Calculated properties

Within AM05+SOC, Co4CuAl3 in Pmmm (P = 1.5 GPa) is found to have a total magnetic moment per atom of 0.08 Bohr magnetons per atom.